DFT results

PdAu (space group R-3m), (11-20) surface, 4.3 Å film
functional: CHGNet 0.3.0 (machine-learned potential)
surface energy γ: 0.86 J/m2

tetragonal CuO (space group P42/mmc), (101) slab, 15.1 Å thin film
functional: DFT (r2SCAN)
surface energy γ: 0.81 J/m2

rhombohedral ordered AlP0.6As0.4 (space group R3m), (11-20) slab, 7.9 Å thin film
functional: TPSS
remark: doubtful: it includes the strain energy of another functional's geometry
surface energy γ: 0.81 J/m2

trigonal In3As2Sb (space group P3m1)
functional: DFT-PBEsol
volume: 30.3 A^3/atom

rhombohedral RuIr (space group R-3m)
functional: DFT-PBEsol
density of electronic states g(E) within roughly 0.2 eV on either side of the Fermi level: 0.890 states/eV per atom
mean magnitude of the group velocity on the Fermi surface: 7.059 10⁵ m/s

IrCuAl2 (space group P4/mmm)
functional: DFT-PBEsol
bulk modulus B_0: 181 GPa

ordered MoSe1.5S0.5, isolated sheet
functional: DFT (LDA)
remark: doubtful: the cell and its end members may not have kept one structure
mixing enthalpy ΔH_mix with respect to MoS2 and MoSe2 in the same 2D structure: 1.190 meV per atom

monoclinic BaSe2 (space group C2/c), (010) slab, 7.2 Å thin film
functional: DFT (r2SCAN)
VBM depth below vacuum: 3.89 eV

monoclinic ordered Sn0.2Ge0.8 (space group C2/m)
functional: DFT (r2SCAN)
density of electronic states g(E) within roughly 0.4 eV on either side of the Fermi level: 0.033 states/eV per atom

monoclinic CrPAs (space group C2/m), neutral P-on-As antisite (PAs), 36-atom host supercell, chemical potentials taken from the elemental phases
functional: DFT (r2SCAN)
remark: doubtful: it includes the strain energy of another functional's geometry
formation energy E_f: -0.39 eV

MgZn2Te3 (space group P3m1), (11-20) surface, 4.4 Å film
functional: HSE06@PBE
conduction band minimum below the vacuum level: 2.75 eV

CaSb2, (010) film, about 9 Å thick, with Ba for the outermost Ca
functional: DFT-PBEsol
electron work function: 2.84 eV